* oxygen vacancy with incorporated hydrogen near the interface between amorphous Al₂O₃ and the amorphous In₃GaZn₂O₈ beneath it, d_int = 1.3 Å (in a-Al₂O₃, from interface #1): HISS (remark: one site in one model; shallow levels aren't counted; the passivant doesn't stay bonded at the defect; includes a wider rearrangement of the stack; its depth differs with its charge) Fermi-level-independent charge state in the band gap of amorphous In₃GaZn₂O₈ 3 e
* near-interface Ge_In in an a-HfO₂/a-In₃GaZn₂O₈ stack, d_int = 3.3 Å (in a-In₃GaZn₂O₈, from interface #1): TASK (remark: one site in one model; shallow levels aren't counted) Fermi-level-independent charge state in the band gap of amorphous In₃GaZn₂O₈ 1 e